First-principles data

HSE06-D3(BJ)//r²SCAN+rVV10 predicts that a neutral N atom on Si's site in clean Si(001)-2×1, strained by +1.5% in its plane (2.44 nm² cell) (remark: r2SCAN+rVV10 missed its lab check; includes a rearrangement of the surface; its electronic state is in doubt) has an energy of the atom in the outermost layer relative to the ninth layer of -2.34 eV, a layer-9-to-layer-3 segregation energy, inter-row position, negative values favour segregation of 0.26 eV, a third-layer segregation energy under a dimer row, referenced to the ninth layer, negative if favourable of -1.31 eV, a fourth-layer segregation energy between the dimer rows, referenced to the ninth layer, negative if favourable of 0.18 eV, an energy change on moving the atom from the ninth to the fourth layer, beneath a dimer row of -1.50 eV and a segregation energy from the ninth to the sixth atomic layer, negative if favourable of 0.21 eV. HSE gives Sr on Hf's site in monoclinic HfO2 in P21/c (charge -1, spin 1/2, about C1 symmetry, nucleus: Hf with 7 O at 2.02 to 2.43 Å, 2.02 Å from the atom with the most spin) (remark: this charge is never the stable one; the isotropic part lacks core polarization) a hafnium-177 hyperfine interaction tensor eigenvalue closest to zero of -23.1 MHz, a principal component of A(¹⁷⁷Hf) with the second-largest magnitude of -24.0 MHz and a ¹⁷⁷Hf HFC principal value A$_{ii}$ (greatest in magnitude) of -26.2 MHz. LAK on r²SCAN geometries predicts that an O atom (bonded to 3 In and 2 Zn at 2.09 to 2.38 Å) in a-InGaZnO (In:Ga:Zn = 2:1:3) (quenched structure 6, no defects) (remark: such values missed their lab check; a learned potential made the glass) has a ¹⁷O QCC (C_Q) of -2.28 MHz. r²SCAN+rVV10 predicts that a gain peak (mostly the Si-H stretch of SiH bonded to three Si; the higher in wavenumber of 2 such) in the infrared difference spectrum (after less before, reacting groups only, field normal to the surface, 20 cm-1 line width) of the step Si-H* + Hf(MeCp)2Me(OMe) → Si-Hf(MeCp)2(OMe)* + CH4 on H-saturated Si(100)-2×1 (two H per dimer, one on each Si) (computational cell 1.2 nm² in area) (remark: the product may have lower forms) has a band position (harmonic approximation) of 2200 cm^-1.